DFT results

When LaIrGeO (P4/nmm) is calculated with DFT-r2SCAN, the magnetic moment is 0.00 μ_B/atom.

We ran r²SCAN+rVV10 on a (310)-oriented surface of Li2CdSb (Fm-3m, No. 225) and found that its electron work function is 3.84 eV.

We ran r²SCAN+rVV10 on CsCeCuTe4 (P4/nmm) and found that its largest atomic magnetic moment is 1.01 μ_B, its net magnetization is 0.00 T, its Fermi-level spin polarization magnitude is 0.00 % and its lowest energy among non-FM spin configurations, referenced to FM is -9 meV per magnetic atom.

We ran derived from HSE06, and from the study of self-trapping (r²SCAN, with the carrier's self-interaction removed), with any spin-orbit correction on ordered Ge0.5Si0.5O2 (I-4, No. 82) and found that its calculated separation of the self-trapped hole level from the CBM (any SOC correction included in the gap) is 4.43 eV.

We ran DFT-r2SCAN on a (101)-oriented surface of RbCdBr3 (Pnma, No. 62) and found that its VBM depth below vacuum (semi-local functional) is 6.84 eV and its χ (semilocal DFT) is 3.35 eV.

When As incorporated on the Se sublattice (As_Se) in Re3Se4Br (P2_1/c, No. 14) is calculated with r²SCAN+rVV10, against HSE06's band edges, the ionization energy of the deepest defect level, measured from the nearer band edge is 0.71 eV, the donor ionization energy is 1.90 eV, the E_A − E_V is 0.71 eV, the classical barrier for nonradiative carrier capture is 4.12 eV and the acceptor-related emission peak energy is 1.32 eV.

When ordered HgSe0.25S0.75 (Pmn2_1, No. 31) is calculated with DFT-HSE06, the calculated minimum direct energy gap is 0.27 eV and the calculated electronic band gap E_g with SOC included is 0.25 eV.

When wurtz-stannite Cu2CdSiS4 is calculated with DFT-r2SCAN, the hydrogenic donor binding energy is 39.6 meV, the a_B* of a hydrogen-like donor is 19.8 Å and the static relative permittivity ε_r screening a point charge is 9.2.

We ran r²SCAN+rVV10 on Mg3WO6 (P2_1/c, No. 14) and found that its cell volume per atom is 10.1 Å^3/atom.

We ran DFT-r2SCAN on a (211)-oriented surface of FeCo8 (I4/mmm, No. 139) and found that its surface energy per unit area is 2.70 J/m².

When interstitial B in Sc4C3 (I-43d) is calculated with DFT-r2SCAN, the binding energy of an extra boron atom to the host lattice is -1.72 eV, the relaxation volume of one B interstitial is 15.4 Å³ and the change in total cell magnetisation on addition of one boron atom is 1 μ_B.

We ran DFT-HSE06 on MgMo2O7 (P2_1/c, No. 14) and found that its calculated VBM–CBM gap is 5.11 eV.

We ran r²SCAN+U on Mo31SbO48 (R3) and found that its magnetic moment is 0.04 μ_B/atom.

We ran r²SCAN+U, scaled to measurement on rock-salt MgS (Fm-3m) and found that its r²SCAN+U emission energy E_em of Mn²⁺ is 1.86 eV.

We ran DFT-r2SCAN on SrSc7Hf16N16 (Fmmm, No. 69) and found that its enthalpy of formation is -1.52 eV per atom.

When a (112)-oriented surface of Mg2Rh4GaGe (P4/mmm, No. 123) is calculated with RPA, on RPBE's structures, the E_ads(H) from the RPA is -0.63 eV.

We ran r²SCAN+rVV10 on BiZr2O2 (P-3m1, No. 164) and found that its calculated VBM–CBM gap is 0.00 eV.

We ran r²SCAN+rVV10 on a (100)-oriented surface of LiCaSb (Pnma, No. 62) and found that its surface energy per unit area is 0.89 J/m².

When the (012) surface of C4S2F12 (P21/c) is calculated with r²SCAN+rVV10, the surface energy per unit area is 0.13 J/m².

We ran DFT-r2SCAN on a (310)-oriented surface of Fe4Ir (I4/m, No. 87) and found that its surface energy per unit area is 2.54 J/m².

When rock-salt MgO is calculated with derived from the study of a defect (r²SCAN, against HSE06's band edges), and from the study of self-trapping (r²SCAN, with the carrier's self-interaction removed), the energy cost of replacing a hole with a proton is -0.28 eV.

We ran DFT-r2SCAN on a (001)-oriented surface of Cu5Au6 (Immm, No. 71) and found that its surface energy per unit area is 1.19 J/m².

We ran DFT-r2SCAN on Zr2GeTe (R3m) and found that its particle elongation (Gibbs–Wulff construction) is 1, its flatness of the Wulff construction is 1.15, its area fraction of the dominant facet family in the Wulff shape is 68 %, its weighted surface energy γ̄ (Wulff shape) is 1.01 J/m², its E_form (5 nm NP) is -0.770 eV per atom and its sphericity of the Wulff shape is 0.87.

We ran DFT-r2SCAN on Ni6S5 (Cmc2_1, No. 36) and found that its ρ_calc is 5.50 g cm⁻³, its formation energy ΔE_cp relative to the most competing phases is 68 meV atom⁻¹, its crystal binding energy relative to isolated atoms is 4.25 eV per atom and its DOS at E_F is 0.49 per eV per atom.